Simulation summary

Calculations on the (100) surface plane of sodium nickel oxide (Pmmn) (11.2 Å film) with r2SCAN yield a mean distance to the nearest neighbour of 1.949 Å, a distance between the film's outermost nuclei of 10.04 Å and a shortest distance between two atoms of 1.742 Å.
With r2SCAN, we obtain for the (100) surface plane of ordered Mn2Ga0.5Al2.5 (C2/m) (5.9 Å film) a mean distance to the nearest neighbour of 2.563 Å, a distance between the film's outermost nuclei of 4.434 Å and a shortest distance between two atoms of 2.509 Å.
With r2SCAN, we obtain for the (100) surface plane of IrCuZnGa (I-4m2) (3.8 Å film) a mean distance to the nearest neighbour of 2.475 Å, a distance between the film's outermost nuclei of 2.566 Å and a shortest distance between two atoms of 2.446 Å.
Calculations on the (11-20) surface plane of Ti4AlSiN2 (P-6m2) (5.9 Å film) with r2SCAN yield a mean distance to the nearest neighbour of 2.146 Å, a distance between the film's outermost nuclei of 4.809 Å and a shortest distance between two atoms of 1.913 Å.
With r2SCAN, we obtain for the (110) surface plane of Ir8Pd (I4/mmm) (11.5 Å film) a mean distance to the nearest neighbour of 2.662 Å, a distance between the film's outermost nuclei of 9.494 Å and a shortest distance between two atoms of 2.637 Å.
With r2SCAN+D3(BJ), we obtain for a sheet of vanadium diselenide (P63/mmc) (4 layers) a mean distance to the nearest neighbour of 2.489 Å, a height between the outermost atoms of 21.80 Å and a mean spacing of the layers of 6.224 Å.
With r2SCAN, we obtain for the (110) surface of Ir2AuZn3 (P4/mmm) (6.5 Å film) a mean distance to the nearest neighbour of 2.583 Å, a distance between the film's outermost nuclei of 4.642 Å and a shortest distance between two atoms of 2.501 Å.
With PBEsol, we obtain for a (110) film of GdPtSi (about 7 Å thick, with Au for the outermost Pt) a mean distance to the nearest neighbour of 2.565 Å, a height between the outermost atoms of 5.901 Å and a distance from a replaced site to the nearest atom of the rest of the film of 2.418 Å.
Calculations on the (11-20) surface of Pd2AuCuSn4 (P-3m1) (10.3 Å film) with r2SCAN yield a mean distance to the nearest neighbour of 2.668 Å, a distance between the film's outermost nuclei of 8.383 Å and a shortest distance between two atoms of 2.619 Å.
With r2SCAN, we obtain for the (110) surface of W6Ag (C2/m) (8.1 Å film) a mean distance to the nearest neighbour of 2.553 Å, a distance between the film's outermost nuclei of 7.104 Å and a shortest distance between two atoms of 2.460 Å.
Calculations on the (100) surface plane of Sr2MgIn2 (P4/mbm) (7.9 Å film) with r2SCAN yield a mean distance to the nearest neighbour of 3.167 Å, a distance between the film's outermost nuclei of 6.750 Å and a shortest distance between two atoms of 2.962 Å.
Calculations on the (001) surface plane of In2SnO5 (Cmcm) (15.7 Å film) with HSE06 yield a mean distance to the nearest neighbour of 2.049 Å, a distance between the film's outermost nuclei of 13.77 Å and a shortest distance between two atoms of 1.951 Å.